DFT results

hexagonal ordered Si$_{0.5}$Ge$_{0.5}$ in P$\bar{6}$m2, #187, uniaxial strain ∥ [11$\bar{2}$0]: +1.6% by PBE => energy relative to the unstrained structure 2.360 meV atom⁻¹, uniaxial normal stress (compression negative) 1.990 GPa
orthorhombic Ta$_{3}$WN$_{4}$ in Imm2, #44, (010) plane strained biaxially by +2%, remaining dimensions unchanged by SevenNet-l3i5 (machine-learned potential) => energy relative to the unstrained structure 20.12 meV atom⁻¹, mean in-plane stress σ$_{∥}$ (positive = tensile) 14.55 GPa
trigonal ordered HgS$_{0.5}$Te$_{0.5}$ in P3m1, #156, (0001) plane strained biaxially by +2%, remaining dimensions unchanged by PET-MAD-S 1.6 (machine-learned potential) => energy relative to the unstrained structure 6.913 meV atom⁻¹, mean in-plane stress σ$_{∥}$ (positive = tensile) 1.723 GPa
rhombohedral NiAl$_{3}$ in R$\bar{3}$m, #166, +1.5% biaxial strain parallel to (0001) by EAM (force field) => energy relative to the unstrained structure 3.310 meV atom⁻¹, mean in-plane stress σ$_{∥}$ (positive = tensile) 2.339 GPa
rhombohedral BaTiO$_{3}$ in R3m, #160, uniaxial strain ∥ [0001]: -1.5% by vdW-DF-cx => energy relative to the unstrained structure 2.308 meV atom⁻¹, uniaxial normal stress (compression negative) -3.900 GPa
tetragonal Nd$_{2}$NiO$_{4}$ in I4/mmm, #139, -2% biaxial strain parallel to (110) by PET-OMat-S (machine-learned potential) => energy relative to the unstrained structure 10.65 meV atom⁻¹, mean in-plane stress σ$_{∥}$ (positive = tensile) -6.340 GPa
orthorhombic Ta$_{6}$NbC$_{7}$ in Immm, #71, +1% biaxial strain parallel to (010) by PET-OMat-S (machine-learned potential) => energy relative to the unstrained structure 4.869 meV atom⁻¹, mean in-plane stress σ$_{∥}$ (positive = tensile) 6.741 GPa
tetragonal In$_{2}$GaSb$_{3}$ in I$\bar{4}$m2, #119, (001) plane strained biaxially by +3%, remaining dimensions unchanged by PBE => energy relative to the unstrained structure 15.22 meV atom⁻¹, mean in-plane stress σ$_{∥}$ (positive = tensile) 2.248 GPa
rhombohedral CdCl$_{2}$ in R$\bar{3}$m, #166, +0.75% biaxial strain parallel to (0001) by r2SCAN+D3(BJ) => energy relative to the unstrained structure 0.380 meV atom⁻¹, mean in-plane stress σ$_{∥}$ (positive = tensile) 0.515 GPa
alpha-BaSnP$_{2}$O$_{8}$, uniaxial strain ∥ [010]: -3% by MACE-MPA-0 (machine-learned potential) => energy relative to the unstrained structure 6.091 meV atom⁻¹, uniaxial normal stress (compression negative) -4.342 GPa
Cr2WMoN4 in P3m1, -1% biaxial strain in the (0001) plane by SevenNet-l3i5 (machine-learned potential) => energy relative to the unstrained structure 3.821 meV atom⁻¹, mean in-plane stress σ$_{∥}$ (positive = tensile) -6.718 GPa
InTeI, ultrathin sheet, uniaxial ε = +3% along the shortest lattice translation by RPBE => energy relative to the unstrained structure 2.952 meV atom⁻¹, 2D uniaxial stress σ (positive in tension) 0.526 N/m
rhombohedral ordered In$_{0.5}$GaAl$_{0.5}$O$_{3}$ in R3, #146, uniaxial ε_[1$\bar{1}$00] = +1%, ε$_{⊥}$ = 0 by SevenNet-0 (machine-learned potential) => energy relative to the unstrained structure 1.022 meV atom⁻¹, uniaxial normal stress (compression negative) 3.086 GPa
trigonal LuAgZnP$_{2}$ in P3m1, #156, uniaxial strain ∥ [0001]: +1% by PBEsol => energy relative to the unstrained structure 0.653 meV atom⁻¹, uniaxial normal stress (compression negative) 1.191 GPa
GeP, sheet, -2.4% biaxial strain in its plane by PBEsol => energy relative to the unstrained structure 11.83 meV atom⁻¹, avg. in-plane σ$_{2D}$ (tension > 0) -2.568 N/m
HfSeTe in P2/m, -1.2% uniaxial strain along [100] by MACE-MPA-0+D3(BJ) (machine-learned potential) => energy relative to the unstrained structure 0.467 meV atom⁻¹, uniaxial normal stress (compression negative) -0.478 GPa
WSTe in P-6m2, +2.4% biaxial strain in the (0001) plane by PBE+D3(BJ) => energy relative to the unstrained structure 15.29 meV atom⁻¹, mean in-plane stress σ$_{∥}$ (positive = tensile) 4.839 GPa
trigonal Se in P3$_{1}$21, #152, (0001) plane strained biaxially by +2%, remaining dimensions unchanged by r2SCAN+D3(BJ) (remark: doubtful: it relaxed to a cell whose proportions differ from the given one's by over 8%) => energy relative to the unstrained structure 1.027 meV atom⁻¹, mean in-plane stress σ$_{∥}$ (positive = tensile) 0.507 GPa
Li5PS4Cl2 in Amm2, +0.5% biaxial strain in the (001) plane by PET-OMAD-S (machine-learned potential) => energy relative to the unstrained structure 0.177 meV atom⁻¹, mean in-plane stress σ$_{∥}$ (positive = tensile) 0.317 GPa
trigonal ordered Ge$_{0.875}$Si$_{0.125}$ in P3m1, #156, uniaxial strain ∥ [11$\bar{2}$0]: -2.25% by PET-OMAD-S (machine-learned potential) => energy relative to the unstrained structure 4.160 meV atom⁻¹, uniaxial normal stress (compression negative) -2.649 GPa
zinc-blende CdS, uniaxial strain ∥ [111]: +1% by Stillinger-Weber (force field) => energy relative to the unstrained structure 0.857 meV atom⁻¹, uniaxial normal stress (compression negative) 1.105 GPa
Cd3Zn3STe5 in Cm, -1.5% biaxial strain in the (001) plane by Stillinger-Weber (force field) => energy relative to the unstrained structure 3.840 meV atom⁻¹, mean in-plane stress σ$_{∥}$ (positive = tensile) -1.408 GPa
cubic Ba$_{2}$ZrSnO$_{6}$ in Fm$\bar{3}$m, #225, +1% biaxial strain parallel to (001) by PET-OMat-S (machine-learned potential) => energy relative to the unstrained structure 2.585 meV atom⁻¹, mean in-plane stress σ$_{∥}$ (positive = tensile) 2.735 GPa
orthorhombic Fe$_{3}$CoB$_{2}$ in Fmm2, #42, +1.6% biaxial strain parallel to (010) by PET-OMat-S (machine-learned potential) => energy relative to the unstrained structure 5.953 meV atom⁻¹, mean in-plane stress σ$_{∥}$ (positive = tensile) 6.519 GPa